According to a collision-limit estimate on r2SCAN-D4//PBE0-D3(BJ), the gas-phase reaction Zn(dmp)2 → Zn(dmp) + dmp (dmp: 3-dimethylaminopropyl) (remark: not checked against measurements) has an upper-limit estimate of log10(k∞ / s⁻¹) at T = 200 °C of -11.1, an upper-limit estimate of log10(k∞ / s⁻¹) at T = 300 °C of -5.3 and an upper-limit estimate of log10(k∞ / s⁻¹) at T = 400 °C of -1.2.
According to a collision-limit estimate on ωB97M(2)//PBE0-D3(BJ), the gas-phase reaction Ag(OtBu) → Ag + OtBu (remark: not checked against measurements) has an upper-limit estimate of log10(k∞ / s⁻¹) at T = 200 °C of -5.2, an upper-limit estimate of log10(k∞ / s⁻¹) at T = 300 °C of -1.4 and an upper-limit estimate of log10(k∞ / s⁻¹) at T = 400 °C of 1.2.